{"formula": "MnSb2Se4", "sg": "P-3m1, #164", "xc": "r²SCAN+rVV10", "cell volume per atom [Å³ per atom]": 26.7}
{"formula": "Eu2TaO2N2", "sg": "I4/mmm, #139", "xc": "r²SCAN+rVV10", "elastic shear modulus [GPa]": 96, "Young's modulus (Y) [GPa]": 243}